Formula, Case, Method, Remark, Result
"methylated amorphous SiO2 as a model for SiOCH, with 2.8 Si–CH3 nm⁻² and 1.4 OH nm⁻²", "reaction O-H* + CCTBA → O-Co2(CO)6(C6H10·H)* (CCTBA = dicobalt hexacarbonyl tert-butylacetylene), A = 1.45 nm² per cell", ωB97M-V//r²SCAN+rVV10, r2SCAN+rVV10 missed its lab check on barriers; a lower path may exist; its electronic state is in doubt; one patch of a glass that a learned potential made; the slab may have a lower form, barrier height measured from the adsorbed state 2.51 eV; transition-state energy relative to the separated reactants 1.69 eV
bare TiN(100), "reaction SiMe2(C2H4CF3)(NMe2) → SiMe2(C2H4CF3)* + NMe2* (SiMe2(C2H4CF3)(NMe2) = (dimethylamino)dimethyl(3,3,3-trifluoropropyl)silane), 1.16 nm² cell", rev-vdW-DF2//r²SCAN+rVV10, r2SCAN+rVV10 missed its lab check on barriers, barrier height measured from the adsorbed state 1.22 eV; transition-state energy relative to the separated reactants 0.12 eV
OH-terminated amorphous HfO2 (6.7 OH nm⁻²), "reaction C8H18O3P* + H2O → OctPO3H2 + OH* at a full inhibitor layer of octylphosphonic acid (bound by OctPO3H2 + OH* → PC8H17O3* + H* + H2O; 5.0 per nm²), A = 1.19 nm² per cell", optB88-vdW//r²SCAN+rVV10, r2SCAN+rVV10 missed its lab check on layers' densities and losses; a higher saddle may lie on the way; an unconfirmed saddle; one patch of a glass that a learned potential made; other bonds change too; the top comes before the co-reactant splits, barrier height measured from the adsorbed state 0.58 eV; transition-state energy relative to the separated reactants 0.31 eV
H-passivated Si(110) with a single H bonded to every outermost Si atom, "reaction Si-H* + Hf(MeCp)2Me(OMe) → Si-Hf(MeCp)2(OMe)* + CH4 (Hf(MeCp)2Me(OMe) = methoxo(methyl)bis(methylcyclopentadienyl)hafnium), A = 1.25 nm² per cell", r²SCAN+rVV10, this method missed its lab check on barriers, barrier height measured from the adsorbed state 1.49 eV; transition-state energy relative to the separated reactants 0.92 eV
amorphous Si3N4 with 4.3 F and 4.3 NH per nm², "reaction Ru(dmbd)(CO)3 → Ru(dmbd)(CO)2* + CO (Ru(dmbd)(CO)3 = tricarbonyl(2,3-dimethylbutadiene)ruthenium), 1.16 nm² cell", HSE06-D3(BJ)//r²SCAN+rVV10, r2SCAN+rVV10 missed its lab check on barriers; a higher saddle may lie on the way; an unconfirmed saddle; its edge-sharing tetrahedra may be unusually reactive; one patch of a glass that a learned potential made; the slab has a lower form, barrier height measured from the adsorbed state 1.77 eV; transition-state energy relative to the separated reactants 0.86 eV
clean Ru(0001) surface, "reaction Ni(dmap)2 → Ni(dmap)* + dmap* (Ni(dmap)2 = bis(1-dimethylamino-2-propoxo)nickel), A = 1.57 nm² per cell", RPBE//r²SCAN+rVV10, r2SCAN+rVV10 missed its lab check on barriers; the adsorbed molecule has a nearly broken bond; the saddle may be that of another motion, barrier height measured from the adsorbed state -0.28 eV
"hydroxylated monoclinic ZrO2(-111), with 4.5 bridging OH per nm², carrying the product of O-H* + Ru(EtCp)(dmpd) → O-Ru(EtCp)* + Hdmpd", "reaction Ru(EtCp)* + H2 → RuH(EtCp)* + H* (with that H on an atom that held the fragment), 1.33 nm² cell", rev-vdW-DF2//r²SCAN+rVV10, not checked against measurements; a barrierless path may exist; includes a rearrangement of the surface; the adsorbed and transition states count from slightly different forms of the surface; the reference surface relaxed to a lower form; the surface rearranged as it relaxed, barrier height measured from the adsorbed state 0.36 eV
"Si0.5Ge0.5(100), with OH on each dimer's Si and H on its Ge, on alternate sides of the row", "reaction O-H* + RuO4 → O-RuO3(OH)*, 1.22 nm² cell", optB88-vdW//r²SCAN+rVV10, "r2SCAN+rVV10 missed its lab check on barriers; a lower path may exist; a lower, reacted state exists; an electron probably moves on adsorption; one random arrangement of the alloy", barrier height measured from the adsorbed state 0.47 eV
bare TiC(100), "reaction Ru(EtCp)2 → C14H17Ru* + H* (by C-H scission; Ru(EtCp)2 = bis(ethylcyclopentadienyl)ruthenium), 1.21 nm² cell", optB88-vdW//r²SCAN+rVV10, r2SCAN+rVV10 missed its lab check on barriers; crowded by its periodic images, barrier height measured from the adsorbed state 1.01 eV; transition-state energy relative to the separated reactants -0.04 eV